First-principles data

compound	symmetry	functional	formation energy [eV/atom]
orthorhombic Y3TaO7 (yttrium tantalum oxide)	#65	MACE-MPA-0+D3(BJ) (machine-learned potential)	-3.59